First-principles data

1. V2Li3O4F2 (P2_1/m): r2SCAN+U valence band effective density of states N_v at 300 K 1.1e+20 cm^-3, spacing between the uppermost valence band and the next one of like spin 0.28 eV, absolute energy difference between the majority- and minority-spin VBMs 2.48 eV
2. TiMnLi4O6 (C2): r2SCAN+U valence band effective density of states N_v at 300 K 1.4e+20 cm^-3, spacing between the uppermost valence band and the next one of like spin 0.16 eV, absolute energy difference between the majority- and minority-spin VBMs 0.15 eV
3. Co3FeO8 (Cc): r2SCAN+U valence band effective density of states N_v at 300 K 3.8e+20 cm^-3, spacing between the uppermost valence band and the next one of like spin 0.00 eV, absolute energy difference between the majority- and minority-spin VBMs 0.47 eV
4. C24H20Cl2CuN4O4 (P-1): r2SCAN+rVV10 valence band effective density of states N_v at 300 K 6.7e+20 cm^-3, spacing between the uppermost valence band and the next one of like spin 0.44 eV, absolute energy difference between the majority- and minority-spin VBMs 0.17 eV
5. WAg3Cl8 (C222): r2SCAN+U+rVV10 valence band effective density of states N_v at 300 K 1.7e+20 cm^-3, spacing between the uppermost valence band and the next one of like spin 0.40 eV, absolute energy difference between the majority- and minority-spin VBMs 0.12 eV
6. CoRbSbF6 (P3): r2SCAN+U valence band effective density of states N_v at 300 K 5.2e+20 cm^-3, spacing between the uppermost valence band and the next one of like spin 0.24 eV, absolute energy difference between the majority- and minority-spin VBMs 0.39 eV
7. CrYO3 (C2/c): r2SCAN+U valence band effective density of states N_v at 300 K 1.8e+20 cm^-3, spacing between the uppermost valence band and the next one of like spin 0.00 eV, absolute energy difference between the majority- and minority-spin VBMs 0.05 eV
8. Pu5Cr2S12 (C2/m): r²SCAN valence band effective density of states N_v at 300 K 5.8e+20 cm^-3, spacing between the uppermost valence band and the next one of like spin 0.00 eV, absolute energy difference between the majority- and minority-spin VBMs 0.86 eV